First-principles data

[r2SCAN meta-GGA] monoclinic WCr3B4 (space group #7), biaxially strained by +2.4% in the (001) plane, cell otherwise fixed: D(E) averaged from about 0.4 eV below to about 0.4 eV above E_F = 0.582 states/eV per atom, ΔE vs. the undeformed cell = 23.58 meV per atom, mean in-plane normal stress in the tension-positive convention = 16.91 GPa
[HSEsol] W6Ru7 (space group R-3m): D(E) averaged from about 0.4 eV below to about 0.4 eV above E_F = 0.774 states/eV per atom
[DFT-LDA] MnRh (space group Pm-3m), spins 120° spiral: D(E) averaged from about 0.4 eV below to about 0.4 eV above E_F = 1.025 states/eV per atom, maximum site-projected spin moment = 3.297 μ_B, energy relative to the solution from a ferromagnetic initial guess = -9.235 meV per Mn atom [experiment: MnRh (tetragonal CuAu (L1_0) type, P4/mmm): ordered moment 2.3 μB (for Mn, 77 K, neutron diffraction)]
[HSE06 hybrid DFT] monoclinic Ni2RhIr5Zr8 (space group #8): D(E) averaged from about 0.4 eV below to about 0.4 eV above E_F = 0.553 states/eV per atom
[r2SCAN+rVV10] tetragonal Cd3NiTi8 (space group #123): D(E) averaged from about 0.4 eV below to about 0.4 eV above E_F = 0.743 states/eV per atom
[r2SCAN meta-GGA] triclinic Au3CuNi2Pt6Ir4 (space group #1): D(E) averaged from about 0.4 eV below to about 0.4 eV above E_F = 1.073 states/eV per atom
[HSE06 hybrid DFT] orthorhombic Al7Co5 (space group #38), [100]–[010] shear strain: +1.5% (remark: doubtful: the cells may be in different spin or electronic states, so their differences needn't come from the stated change): D(E) averaged from about 0.4 eV below to about 0.4 eV above E_F = 0.286 states/eV per atom, spin polarisation of the electronic states near the Fermi level = -24.67 %, maximum site-projected spin moment = 1.627 μ_B
[r2SCAN meta-GGA] orthorhombic SnAl2GaRhSc3Ge (space group #46): D(E) averaged from about 0.4 eV below to about 0.4 eV above E_F = 0.333 states/eV per atom, energy per atom referenced to the Pm atomic arrangement = 1.614 meV per atom
[r2SCAN+SOC] monoclinic BiGa2Pd8 (space group #12): D(E) averaged from about 0.4 eV below to about 0.4 eV above E_F = 0.407 states/eV per atom
[DFT (PBEsol)] cubic Al12Mn (space group #204), under biaxial strain of -1.5% in the (001) plane: D(E) averaged from about 0.4 eV below to about 0.4 eV above E_F = 0.291 states/eV per atom, ΔE vs. the undeformed cell = 5.008 meV per atom, mean in-plane normal stress in the tension-positive convention = -3.463 GPa
[DFT (PBEsol)] In3Al3PSb5 (space group Pmm2): D(E) averaged from about 0.4 eV below to about 0.4 eV above E_F = 0.402 states/eV per atom
[vdW-DF3-opt1] monoclinic Zn4Ru4MgLi3 (space group #8): D(E) averaged from about 0.4 eV below to about 0.4 eV above E_F = 0.502 states/eV per atom
[r2SCAN+rVV10] δ-Ni2Si: D(E) averaged from about 0.4 eV below to about 0.4 eV above E_F = 0.393 states/eV per atom
[PBEsol+U] tetragonal YSb2 (space group #129): D(E) averaged from about 0.4 eV below to about 0.4 eV above E_F = 0.563 states/eV per atom
[vdW-DF3-opt1] orthorhombic Pb5In7 (space group #25): D(E) averaged from about 0.4 eV below to about 0.4 eV above E_F = 0.462 states/eV per atom
[DFT (PBEsol)] KRuO3 (space group Pm-3m): D(E) averaged from about 0.4 eV below to about 0.4 eV above E_F = 0.734 states/eV per atom
[HSEsol+SOC] monoclinic La8Sb3As2S3 (space group #12), -0.5% [001] uniaxial strain: D(E) averaged from about 0.4 eV below to about 0.4 eV above E_F = 0.304 states/eV per atom
[r2SCAN meta-GGA] tetragonal Pt10ZnTiP2 (space group #139): D(E) averaged from about 0.4 eV below to about 0.4 eV above E_F = 0.285 states/eV per atom
[DFT-LDA] NiAg (space group Pmma), no spin: D(E) averaged from about 0.4 eV below to about 0.4 eV above E_F = 1.726 states/eV per atom
[DFT-LDA] CaV2O4 (space group Cmcm) (remark: not the ground state; doubtful): D(E) averaged from about 0.4 eV below to about 0.4 eV above E_F = 0.501 states/eV per atom
[SOGGA] orthorhombic AlMnGe (space group #59), moments alternating up-down-up-down: D(E) averaged from about 0.4 eV below to about 0.4 eV above E_F = 0.835 states/eV per atom, maximum site-projected spin moment = 2.088 μ_B [experiment: AlMnGe (Cu2Sb type, P4/nmm): ordered moment 1.7 μB (for Mn, M(I) site)]
[AM05] monoclinic Ga2Ni3Co3Nb4 (space group #6): D(E) averaged from about 0.4 eV below to about 0.4 eV above E_F = 1.181 states/eV per atom
[DFT (PBEsol)] monoclinic Au2Ag3Pd5Mg2 (space group #8), at p = 2.5 GPa: D(E) averaged from about 0.4 eV below to about 0.4 eV above E_F = 0.371 states/eV per atom
[r2SCAN+D3(BJ)] monoclinic C2H6Cu (space group #14): D(E) averaged from about 0.4 eV below to about 0.4 eV above E_F = 0.087 states/eV per atom